Computed values

tetragonal CdZnTe2(112) [zincblende (110)] on rhombohedral ZrCl2(0001) by r²SCAN+rVV10 with HSE06 band edges -> valence band discontinuity ΔE_v (positive if higher in CdZnTe2) -0.90 eV, conduction band discontinuity ΔE_c (positive if higher in CdZnTe2) -0.74 eV
VZn3 on β-Ga2O3(100) by r²SCAN with HSE06 band edges (remark: this method failed its lab check) -> Schottky barrier to the conduction band 0.40 eV, Schottky barrier to the valence band 3.78 eV
tetragonal BaSrTi2O6(110) [perovskite (100)] on tetragonal Cu2HgGeS4(001) by r²SCAN+rVV10 with HSE06 band edges -> valence band discontinuity ΔE_v (positive if higher in BaSrTi2O6) -1.59 eV, conduction band discontinuity ΔE_c (positive if higher in BaSrTi2O6) 0.63 eV
junction between AlSb and Al0.5625Ga0.4375As0.0625Sb0.9375 on a (001) GaSb substrate by HSE06 with spin–orbit coupling -> conduction band discontinuity ΔE_c (positive if higher in Al0.5625Ga0.4375As0.0625Sb0.9375) -0.036 eV, valence band discontinuity ΔE_v (positive if higher in AlSb) -0.156 eV, theoretical band gap of AlSb 1.456 eV, theoretical band gap of Al0.5625Ga0.4375As0.0625Sb0.9375 1.264 eV